Rh₄TiCd₃ (P4/mmm) by PET-OMat-S (machine-learned potential) (remark: without LO-TO splitting) → highest zone-center phonon frequency 228 cm-1
AuPt₃Mg₄Sb₄ (P4̄3m) by LDA → theoretical band gap 0.00 eV
MgBaS₂O₈ (R3̄) by LDA (remark: doubtful: it includes the strain energy of another functional's geometry) → formation energy -2.50 eV/atom
Lu₂C₃N₆ (R3̄c), [11̄00] axis strained uniaxially by -0.8% by PBEsol → energy relative to the unstrained cell 0.135 meV/atom, uniaxial stress, positive in tension -0.358 GPa
CaCrF6 (R-3m), on the lattice of SrCrF6 by r²SCAN → net magnetic moment 0.25 μB/atom
AlWO₄ (Cmmm), under biaxial strain of +2% in the (001) plane, other dimensions fixed by r²SCAN → lowest optical phonon at the zone centre (negative if imaginary) 176.5 cm⁻¹
Al₃CuP₂Te₂ (P4̄m2) by HISS → volume 23.6 Å³/atom
CdLi₂I₄ (C2/m) by WC → formation energy -1.07 eV/atom
Be₄TeO₃ (P4̄3m) by MACE-MPA-0 (machine-learned potential) (remark: doubtful: the cell is unstable against strain in DFT) → bulk modulus 194 GPa
IrLiK₂Cl₆ (I4/m) by PET-MAD-S 1.6 (machine-learned potential) → elastic constant C44 8.34 GPa, Poisson's ratio (Hill average) 0.340, longitudinal speed of sound in a polycrystal 3.493 km/s, transverse speed of sound in a polycrystal 1.721 km/s, elastic Debye temperature 201.3 K
K2NaLiZn2Se4 (C222) by r²SCAN → theoretical band gap 2.07 eV
TaVC2 (Pmmn) by r²SCAN → volume 10.2 Å³/atom